First-principles data

pristine Mo(110), ordered monolayer of the thiol C6H5F9S (R-SH → RS* + ½ H2, R = 1H,1H,2H,2H-perfluorohexyl) / rev-vdW-DF2 (remark: not checked against measurements; a small difference, which magnifies errors) / reaction energy per additional molecule as coverage goes from 2.38 to 2.86 nm⁻² (negative if favourable): -3.0 eV / reaction energy per additional molecule as coverage goes from 2.86 to 3.58 nm⁻² (negative if favourable): -2.5 eV
1T-HfS2, W interstitial (W(i)), at the chemical-potential limit giving the lowest formation energy, Δμ(W) = 0 eV (elemental reference) / r2SCAN+rVV10 with HSE06 band edges (remark: a lower state may be missing; not converged with the cell's size; not checked against measurements) / formation energy E_f of the defect with charge +4 for a Fermi level at the top of the valence band: -2.02 eV
the transition state in the aqueous cleavage of the Ta-O bond of TaO(OH)2-OTaO(OH)2 (a cluster model of Ta2O5) by acid hydrolysis with H3O⁺, no further explicit waters, etchant at 1 mol/L, hydrolysis; at this point: Ta-O breaks / B3LYP-D4/C-PCM / r(Ta–O_leaving): 3.010 Å / imaginary frequency magnitude: 112 cm^-1
decomposition of surface-bound CCHCH(O)CHCC to surface-bound CCHCH(O)CCC and hydrogen adatom on Ru(10-11) / harmonic transition-state theory on RPBE//rev-vdW-DF2 / base-10 logarithm of the forward reaction rate constant in s⁻¹ at 200 °C: -0.7 / base-10 logarithm of the forward reaction rate constant in s⁻¹ at 300 °C: 1.9 / base-10 logarithm of the forward reaction rate constant in s⁻¹ at 400 °C: 3.7 / log10(k_rev/s⁻¹) at 300 °C, per site at unit coverages: 2.6
gas-phase dissociative ionization e⁻ + C5F12 → n-C4F9 + CF3⁺ + 2 e⁻, parent molecule: perfluoropentane / PBE0-D3(BJ)//ωB97X-D3(BJ) / thermochemical threshold Eth(0 K): 12.67 eV
decomposition of surface-bound Rh(cyclo-CH2CHCHCHCHCH) to adsorbed Rh and adsorbed cyclo-CH2CHCHCHCHCH on rhodium (111) / RPBE//rev-vdW-DF2 (remark: DFT didn't follow the whole path) / intrinsic activation energy of the surface step, from the adsorbed reactant: 0.73 eV
amorphous phase of In-Ga-Zn-O with 1:2:1 cation stoichiometry, O atom (bonded to 2 Ga and 1 Zn; 3.22 Å from the defect) at an O vacancy (charge 0; the missing O was bonded to 1 Ga and 3 Zn; nearest metals Zn at 1.5 Å, Zn at 1.6 Å, Zn at 1.6 Å, Ga at 2.7 Å and In at 3.5 Å) / HSE06 on r2SCAN geometries (remark: such values missed their lab check; a learned potential made the glass) / ¹⁷O NMR quadrupolar coupling parameter C_Q: 5.51 MHz
near-interfacial V_O in model 2 of an amorphous SiO2/InGaZnO4 bilayer, both layers amorphous, d_int = 1.3 Å (in a-InGaZnO4, from interface #2) / TASK (remark: one site in one model; shallow levels aren't counted; a lower structure may be missing) / equilibrium trap charge state with EF at Ev of a-InGaZnO4: 2 e / charge state of lowest formation energy at the conduction band minimum of amorphous InGaZnO4: 0.00 e
InGaZnO4 (amorphous, low density, 4.75 g/cm³), Ga atom (bonded to 5 O at 1.82 to 2.08 Å), pristine, quenched model 4 / r2SCAN (remark: such values missed their lab check; a learned potential made the glass) / ⁷¹Ga quadrupole coupling constant (C_Q): -18.6 MHz / quadrupolar asymmetry parameter ηQ: 0.15
a 4-layer stack of WS2 in AbA BcB CaC AbA stacking, sites lettered from the bottom, anions in capitals / optB86b-vdW (remark: not checked against measurements) / VBM relative to the vacuum level above: -5.424 eV / E_CBM − E_vac (top side): -4.286 eV
bare Cu(111) surface, inhibitor layer of 1-octanethiol (bound by OctSH → C8H17S* + ½ H2), supercell area of 1.48 nm² / RPBE//r2SCAN+rVV10 (remark: r2SCAN+rVV10 missed its lab check on layers' densities and losses) / saturation packing density, limited by available sites or by a loss of over 1.4 eV in energy gain relative to the first molecule: 6.1 molecules per nm²
the gas-phase dissociative ionization e⁻ + WCl2Br2 → WCl2Br⁺ + Br + 2 e⁻ / CCSD(T)//ωB97X-D3(BJ) (remark: not checked against measurements; a ground state's spin is unsure) / thermochemical threshold Eth(0 K): 11.30 eV
substrate-free HfO2 film 3 cation layers thick, cut parallel to the (111) plane of the monoclinic P21/c crystal, with 4 adsorbed H2O per face in a 49 Å² surface unit cell / HSE06 on r2SCAN+rVV10 geometries (remark: not checked against measurements; sensitive to the arrangement of H) / absolute difference in E_vac between the top and bottom surfaces: 0.00 eV / IP − IP_bare (each from the bulk valence band edge and averaged over both faces): -1.07 eV
epsilon-Cu3Sn (No. 59), r2SCAN cell and atomic positions, with b > c > a / r2SCAN + Boltzmann transport with a constant mean free path (remark: this method missed its lab check) / Hall carrier density at 295 K from the absolute value of the average Hall coefficient: 4.89 ×10²² cm⁻³ / μH(295 K) per nm of mean free path: 1.31 cm² V⁻¹ s⁻¹
Al(CH3)3 coadsorbed with a pre-existing acetylacetonate adlayer (1.2 acac per nm²) on an Al/Ni-terminated NiAl(110) slab, 1.64 nm² cell, acac: acetylacetonate / RPBE//rev-vdW-DF2 (remark: the same calculation in rev-vdW-DF2 missed its lab check on clean surfaces; the clean surface's cell may differ in width) / adsorption energy relative to that on the clean surface (positive = destabilized): 0.15 eV
amorphous phase of In-Ga-Zn-O with 10:1:1 cation stoichiometry, O atom (bonded to 4 In; 2.85 Å from the defect) at an O vacancy holding one H (charge -1; as H on metal; the missing O was bonded to 4 In; nearest metals In at 2.2 Å, In at 2.2 Å, In at 2.2 Å, In at 2.3 Å and In at 3.6 Å) / r2SCAN (remark: not checked against measurements; a learned potential made the glass; it may ionize in a larger cell; metals trap two of the electrons, and in HSE06 such forms are almost never as stable as charge +1; without the cell's charged background, about 0.2 eV higher per unit of positive charge; with the core hole its sign may differ) / O 1s binding energy shift in the initial-state approximation, relative to the O mean in the pristine film: 0.25 eV / ΔEB(O 1s, initial state) with respect to the same site in the defect-free cell: -0.03 eV